First-principles data

DFT (r2SCAN) predicts that a pair of substitutional nickel (replacing molybdenum) and interstitial oxygen atoms in Mo [Im$\bar{3}$m, #229] (108-site cell, 1.95 Å separation, no common host neighbours, O with 5 Mo neighbours) (remark: not checked against measurements; the interaction reaches far, so further shells and periodic images may matter) has a binding energy (positive for attraction) of 1.168 eV.